When orthorhombic Ni2In3Au5Ag2 (Imm2) is calculated with PBEsol (remark: doubtful: the cell and its end members may not have kept one structure), the alloy formation enthalpy from the P4/mmm parent compounds NiAu4Ag and NiIn4Ag is -97.79 meV atom⁻¹.